Simulation summary

RPBE//rev-vdW-DF2 predicts that the dissociation of adsorbed AlH(CH3)2 into adsorbed AlH(CH3) and CH3 on Cu-precovered, Al-terminated θ-CuAl2(001) (21.9 Cu/nm²) (lateral cell area: 1.46 nm²) (remark: the layer has a lower arrangement that the search missed; the surface itself rearranges; counts from the reactant's rearranged layer; the top may be too high, as its layer is in a higher form than the reactant's; the layer is metastable) has an energy of the transition state relative to the gas-phase reactant of -0.36 eV and an energy of the transition state less that on the clean surface, both relative to the gas of 0.34 eV. ωB97M-V//ωB97X-D3(BJ) predicts that the gas-phase ion-pair formation e⁻ + ZnEt(SiMe3) → Zn(SiMe3)⁺ + C2H5⁻ + e⁻ (remark: not checked against measurements) has a thermochemical threshold energy at 0 K of 8.82 eV. optB88-vdW//rev-vdW-DF2 predicts that H loss from Ta(NH2)I4* to give Ta(NH)I4* and H* on the N-terminated (10-11) facet of epsilon-TaN (remark: the same calculation in rev-vdW-DF2 missed its lab check; the barrier may be far too high, as the path may not begin at the reactant's lowest pose) has an activation barrier from the adsorbed reactant of 1.10 eV. RPBE on rescaled rev-vdW-DF2 geometries gives W substituting for one Ru atom at a depth of 4.3 Å in Al-terminated RuAl(100) (remark: the same calculation in rev-vdW-DF2 missed its lab check on pure metals) a substitution energy (W taken from solid W, Ru returned to solid Ru) of 1.26 eV. rev-vdW-DF2//r2SCAN+rVV10 gives the reaction Hf(NMe2)4 → Hf(NMe2)3* + NMe2* (Hf(NMe2)4 = tetrakis(dimethylamido)hafnium) at a full inhibitor layer of acetylacetone (enol) (bound by Hacac → C5H7O2* + ½ H2; 3.3 per nm²) on clean Mo(110) (slab cell with a surface area of 1.54 nm²) (remark: not checked against measurements; from a constrained structure, not a true saddle; the inhibitors move aside, over an unknown barrier) a transition-state energy (relative to the separated reactants) of 4.39 eV, an activation barrier (from the adsorbed state) of 5.03 eV and a shift of the transition-state energy by the inhibitor (inhibited less uninhibited surface, each at its best site) of 7.13 eV. HSE06 on r2SCAN+rVV10 geometries gives monoclinic HfO2 (P21/c) (εxx = εyy = -1% referred to the polar phase's (101) plane, this phase's own lowest-energy orientation) (remark: not checked against measurements; the monoclinic phase is strongly distorted) a highest filled level relative to the polar Pca21 film's (aligned at the anions) of -0.17 eV and a lowest empty level relative to the polar Pca21 film's (aligned at the anions) of 0.04 eV. RPBE on rescaled rev-vdW-DF2 geometries predicts that the Sc-terminated ScSi(010) slab with Ru substituted at one Sc site 2.6 Å below the surface (axes c < a < b) (remark: the same calculation in rev-vdW-DF2 missed its lab check on pure metals; reference state: run without spin, though it may be magnetic) has a segregation energy (from the like site 4.8 Å deep, negative if this site is favored) of 0.18 eV. rev-vdW-DF2//r2SCAN+rVV10 predicts that MoO2Cl2 adsorbed on a full inhibitor layer of acetylacetone (enol) (bound by Hacac → C5H7O2* + ½ H2; 2.7 per nm²), less one molecule per cell, on clean W(110) (slab cell with a surface area of 1.48 nm²) (remark: not checked against measurements; its electronic state is in doubt) has a molecular adsorption energy (negative if bound) of -4.95 eV. DFT-r2SCAN gives the coincidence interface of CoAl(110) with Si-terminated 3C-SiC(111) (coincidence-site match of 8:11 surface cells, θ = 12.4°, SiC strain 3.1%, -3.3%) (remark: not checked against measurements; an idealized interface; the interface was relaxed in a higher electronic state; its electronic or magnetic state is unsure) a work of cleaving inside the CoAl, leaving its interfacial layer attached of 3.91 J/m². r2SCAN with a full core hole predicts that an O atom (neighbours Ga at 1.86 Å (which has 5 O), Zn at 1.94 Å (4 O), In at 2.13 Å (5 O); 2.62 Å from the defect) at an O vacancy (charge 0; the missing O was bonded to 2 Ga and 1 Zn; nearest metals Zn at 1.6 Å, Ga at 1.8 Å, Ga at 1.8 Å, Zn at 3.2 Å and In at 3.4 Å) in non-crystalline InGaZnO4 formed by cooling at 270 kelvin per picosecond (1 eV line broadening, absolute energy scale set by the measured peak of ZnO) (remark: not checked against measurements; a learned potential made the glass) has a peak cross-section of the O K-edge absorption (1st of 3 peaks) of 1.02 Mb, a peak cross-section of the O K-edge absorption (2nd of 3 peaks) of 0.58 Mb and a peak cross-section of the O K-edge absorption (3rd of 3 peaks) of 0.40 Mb. rev-vdW-DF2 gives pseudomorphic V on Ta(110) (remark: the same calculation in r2SCAN+rVV10 missed its lab check on wetting; the program warned about an electronic state) a binding energy per atom of the first monolayer against free atoms (positive if bound) of 5.33 eV. DFT-r2SCAN predicts that a free-standing 0.27 nm thick (11-20) film of Ru (P63/mmc) (2 atomic layers, 300 K, current along [1-100]) (remark: not checked against measurements; magnetic here, unlike the bulk, perhaps spuriously; functionals differ widely on its moments) has a ballistic conductance per width of 3.76 G₀/nm, a ballistic conductance per cross-sectional area of 1.07 ×10¹⁵ S/m², a ratio to the bulk's ballistic conductance per area of 0.764, a ratio to the bulk's conductivity (at the same constant relaxation time) of 0.358 and a share of the ballistic conductance in the majority spin channel of 33 %. DFT-r2SCAN predicts that C bound to the Ti vacancy in titanium nitride Ti2N (P4_2/mnm) (remark: not checked against measurements; the lowest interstitial has a host atom off its site, which may take a high barrier to reach; in the undisturbed crystal it would dissolve less, bind to vacancies much more strongly and perhaps move faster) has a log10 of the vacancies per host atom needed to trap half of the C (100 °C) of -2.2, a log10 of the vacancies per host atom needed to trap half of the C (400 °C) of -1.3 and a log10 of the vacancies per host atom needed to trap half of the C (800 °C) of -0.8. HSE06 ΔSCF on r2SCAN geometries predicts that an O atom (of a hydroxyl; neighbours Zn at 1.97 Å (which has 4 O), In at 2.14 Å (5 O); H at 0.970 Å; 0.97 Å from the defect) at interstitial H (charge +1; as a hydroxyl; nearest metals Zn at 2.5 Å, Zn at 2.5 Å, In at 2.7 Å, Ga at 2.9 Å and Zn at 3.0 Å) in amorphous In-Ga-Zn oxide (In:Ga:Zn = 1:3:6) (remark: a learned potential made the glass; the structure isn't a minimum in HSE06; without the cell's charged background, about 0.2 eV higher per unit of positive charge) has a core-level O 1s binding-energy shift (relative to its element's mean in the defect-free film) of 1.25 eV. a collision-limit estimate on CCSD(T)//PBE0-D3(BJ) predicts that the gas-phase reaction W(tBu)F5 → WF5 + tBu (remark: not checked against measurements) has a log10 of an upper bound on the high-pressure rate constant in s⁻¹ (200 °C) of 1.2, a log10 of an upper bound on the high-pressure rate constant in s⁻¹ (300 °C) of 4.6 and a log10 of an upper bound on the high-pressure rate constant in s⁻¹ (400 °C) of 7.0. RPBE//rev-vdW-DF2 gives a cyclopentadienyl overlayer on NbSi2(10-12) (Si-terminated) (lateral cell area: 2.05 nm²) (remark: not checked against measurements; lies above a mixture of thinner and denser layers in rev-vdW-DF2) a mean formation energy per adsorbate (4.9 per nm², against CH4(g) and H2(g)) of 7.60 eV. optB88-vdW//rev-vdW-DF2 gives H2O(a) → OH(a) + H(a) on the Pt(111) facet (remark: not checked against measurements) a reaction energy (each species adsorbed separately) of 0.66 eV. rev-vdW-DF2 gives NH2NH(a) → NH2N(a) + H(a) on the Ir(211) facet (remark: not checked against measurements) a reaction energy (each species adsorbed separately) of -0.36 eV. transition-state theory on ωB97M-V//r2SCAN+rVV10 gives SiH3Cl adsorbed on 2×1-reconstructed Si(100) with both atoms of each dimer terminated by one H apiece (slab cell with a surface area of 1.18 nm²) (remark: not checked against measurements) a log10 of the rate constant of molecular desorption in s⁻¹ (150 °C) of 12.6. DFT-PBEsol predicts that v_Al-mediated Mg_Al diffusion in Al (path: the lowest for long-range travel) (remark: a rival form or path lies close; this method missed its lab check) has a migration barrier at a hydrostatic volume change of -1.5% of 0.591 eV, a migration barrier at a hydrostatic volume change of +1.5% of 0.542 eV, a migration barrier at -2% biaxial strain in the (111) plane in the most favourable orientation of 0.589 eV, a migration barrier at +2% biaxial strain in the (111) plane in the most favourable orientation of 0.527 eV, a migration barrier at -1% strain under uniaxial stress along [100] in the most favourable orientation of 0.546 eV and a migration barrier at +1% strain under uniaxial stress along [100] in the most favourable orientation of 0.517 eV. r2SCAN+rVV10//rev-vdW-DF2 predicts that Hf5Si4 (P41212) has a harmonic enthalpy of formation at 298 K of -0.867 eV/atom. detailed balance with unit sticking on r2SCAN+rVV10//rev-vdW-DF2 predicts that AlH(CH3)I on the mixed aluminum/scandium-terminated Al3Sc (111) surface (remark: the same calculation in rev-vdW-DF2 missed its lab check on binding energies; some starts fell apart, so it may be short-lived) has a log10 of the desorption rate constant in s⁻¹ (200 °C) of -4.0, a log10 of the desorption rate constant in s⁻¹ (300 °C) of -0.3 and a log10 of the desorption rate constant in s⁻¹ (400 °C) of 2.2. DFT-r2SCAN gives Mg on Si's site in β-Si3N4 (P63/m) (charge 0, Cs symmetry, local vibrational mode: the 2nd highest of 6, mostly of atoms other than the defect's Mg) (remark: may lie within the host's longitudinal optical band) a share of the mode's kinetic energy (on an N 1.92 Å from the defect's Mg, the higher in share of 2 such) of 0.46, a share of the mode's kinetic energy (on an N 1.92 Å from the defect's Mg, the lower in share of 2 such) of 0.30, a share of the mode's kinetic energy (on a nearby Si, the highest in share of 4 such) of 0.07, a share of the mode's kinetic energy (on a nearby Si, the 2nd highest in share of 4 such) of 0.04, a share of the mode's kinetic energy (on a nearby Si, the 3rd highest in share of 4 such) of 0.04 and a share of the mode's kinetic energy (on a nearby Si, the 4th highest in share of 4 such) of 0.03. DD-PBE0 gives N on O's site in amorphous Ga-Zn oxide (Ga:Zn = 1:2) (at an O site originally bonded to Ga at 1.86 Å, Ga at 1.87 Å, Zn at 2.00 Å) (remark: a learned potential made the glass; not checked against measurements, and a related check on crystals missed; a single hole may be bound too weakly; one site in one model) a transition level below conduction band (+1/0) of 1.67 eV, a transition level below conduction band (0/-1) of 1.75 eV, a transition level above valence band (+1/0) of 2.35 eV and a transition level above valence band (0/-1) of 2.27 eV.